Calculated properties

Crystal, Space group, Case, Method, Remark, Result
hafnium monosilicide/aluminum phosphide (001), -, -, r2SCAN, -, interface energy 1.20 J/m²
hexagonal lanthanum fluoride selenide (10-10) grown on rock-salt magnesium oxide (100), -, -, r2SCAN+rVV10, -, work of separation 0.537 J/m²; shortest distance across 1.96 Å; interface dipole 0.495 eV
tetragonal V8N(110)/hexagonal potassium bismuthide (10-11) stack, -, -, r2SCAN+rVV10 with HSE06 band edges, this method failed a lab check: a barrier's change between two metals on one substrate, electron barrier -0.433 eV
AuPb gate on amorphous alumina, -, -, r2SCAN, a learned potential made the glass, work function of the parted electrode 3.75 eV; unrelaxed work of separation 0.302 J/m²
"cubic sodium bromide (110)/tetragonal zinc tin arsenide (110) heterointerface, lattice match 2", -, -, r2SCAN+rVV10 with HSE06 band edges, -, valence offset (film less substrate) -2.76 eV; conduction offset (film less substrate) 1.93 eV
Ta12Ni11B10(11-20), P-6m2, spin-paired calculation, r2SCAN, -, surface energy 2.58 J/m²
Ta3Ir on amorphous Al2O3, -, -, r2SCAN, a learned potential made the glass, work function of the parted electrode 4.05 eV; unrelaxed work of separation 2.69 J/m²
1T-TaSe2/single-layer hafnium diselenide, -, -, r2SCAN+rVV10, -, unrelaxed work of separation 0.260 J/m²; spacing 3.39 Å; work function of the contact 4.85 eV
Zn0.4375Cd0.5625Se/Zn0.75Cd0.125Mg0.125Se on InP(001), -, -, HSE06 with spin–orbit coupling, -, electron barrier from the first layer into the second 0.398 eV; hole barrier from the first layer into the second 0.0129 eV; calculated first layer's gap 1.68 eV; calculated second layer's gap 2.10 eV
P63mc ZnO(11-20) on C2/m NiPS3(001), -, -, r2SCAN+rVV10 with HSE06 band edges, -, valence offset (film less substrate) 0.134 eV; conduction offset (film less substrate) -0.337 eV
LaYScAlO6, Pc, -, r2SCAN, -, magnetic moment 0.00 μB per atom
titanium dioxide (101) (I41/amd)/cubic zinc sulfide (110) heterointerface, -, -, r2SCAN+rVV10 with HSE06 band edges, -, valence offset (film less substrate) -2.12 eV; conduction offset (film less substrate) -1.93 eV
fcc platinum(110) grown on cubic gallium nitride (110), -, -, r2SCAN+rVV10, -, shortest distance across 2.10 Å; interface dipole 0.572 eV
tetragonal Ga2AsP(100) [zincblende (110)]/cubic gallium phosphide (110) heterointerface, -, -, r2SCAN+rVV10 with HSE06 band edges, -, valence offset (film less substrate) 0.375 eV; conduction offset (film less substrate) -0.0780 eV
cubic iron(110) grown on orthorhombic lanthanum gallate (100), -, -, r2SCAN+rVV10, -, shortest distance across 1.94 Å; interface dipole 1.47 eV
Bi2Re2O9, I4/mmm, -, r2SCAN, -, volume 13.1 Å³ per atom
Fm-3m SrCl2(110) on I-42d CuGaSe2(101), -, -, r2SCAN+rVV10, -, work of separation 0.431 J/m²; shortest distance across 2.34 Å; interface dipole -1.47 eV
cubic scandium fluoride (110) grown on tetragonal boron arsenate (100), -, -, r2SCAN+rVV10, -, work of separation 0.879 J/m²; shortest distance across 1.41 Å; interface dipole 0.982 eV
rock-salt lithium fluoride (100) grown on rhombohedral strontium cyanamide (01-12), -, -, r2SCAN+rVV10, -, work of separation 0.362 J/m²; shortest distance across 2.14 Å; interface dipole -0.150 eV
C49 zirconium disilicide (010)/4H silicon carbide (11-20) stack, -, -, r2SCAN+rVV10 with HSE06 band edges, this method failed a lab check: a barrier's change between two metals on one substrate, electron barrier 1.14 eV; hole barrier 2.00 eV
"fcc platinum(100)/fluorite-type mercuric fluoride (111) stack, lattice match 3", -, -, r2SCAN+rVV10 with HSE06 band edges, this method failed a lab check: a barrier's change between two metals on one substrate, electron barrier 0.0730 eV; hole barrier 2.41 eV
hexagonal cobalt(0001) grown on bcc tungsten(111), -, -, r2SCAN+rVV10, -, work of separation 5.34 J/m²; shortest distance across 2.60 Å; contact potential 0.516 eV
rock-salt neodymium monotelluride (100) grown on rock-salt neodymium antimonide (100), -, -, r2SCAN+rVV10, -, work of separation 1.42 J/m²; shortest distance across 3.13 Å; contact potential -0.920 eV
ε-GaSe(0001)/trigonal AgScSe2(10-10) heterointerface, -, -, r2SCAN+rVV10 with HSE06 band edges, -, valence offset (film less substrate) 0.145 eV; conduction offset (film less substrate) 0.575 eV